DFT results

Within DFT (PBEsol), Co$_{5}$Si in #65 (no spin) is found to have a lattice parameter a of 3.430 Å, a lattice parameter b of 10.25 Å, a cell parameter along the c axis of 3.417 Å, a crystallographic density D$_{x}$ of 8.923 g/cm^3 and an average nearest-neighbor distance ⟨d$_{NN}$⟩ of 2.404 Å.